Q: What does r2SCAN+D4 give for ordered In0.5Ga0.5S0.5Se0.5 in #160?
A: The hole effective mass m_h* harmonically averaged over directions is 0.308 m_0.

Q: What does PBE+D3(BJ) give for a 2D sheet of ScAgP2S6 in #163 (2 layers thick) (remark: doubtful: the result may have an error that comes from the set-up or the analysis)?
A: The hole effective mass m_h* harmonically averaged over directions is 0.905 m_0.

Q: What does AM05 give for TiSn2S6 in #12 (remark: doubtful: the gap is so narrow that the bands may be inverted)?
A: The hole effective mass m_h* harmonically averaged over directions is 0.583 m_0.

Q: What does LDA give for Sc4AlInN6 in #6?
A: The hole effective mass m_h* harmonically averaged over directions is 0.629 m_0 and the energy of mixing ΔE_mix (reference states: Sc2InN3 and Sc2AlN3, both in space group P21/m) is 27.88 meV per atom.

Task: estimate the r²SCAN result for ordered Sn0.25Ge0.25Si0.5O2 in #1 (remark: doubtful).
Answer: hole effective mass m_h* harmonically averaged over directions 5.744 m_0

Task: estimate the optB86b-vdW result for a 2D sheet of ordered GaTe0.5Se0.5 in #164 (1 layer thick).
Answer: hole effective mass m_h* harmonically averaged over directions 0.190 m_0

Q: What does GGA-PBE give for ordered Mg0.5Cd0.25Zn0.25O in #160?
A: The hole effective mass m_h* harmonically averaged over directions is 1.172 m_0, the G_Hill is 70.80 GPa, the Young's modulus E in the Hill approximation is 182.9 GPa, the elastic modulus C11 is 247.2 GPa and the elastic modulus C12 is 97.59 GPa.

Task: estimate the SCAN result for InGaBAlP4 in #6.
Answer: hole effective mass m_h* harmonically averaged over directions 0.275 m_0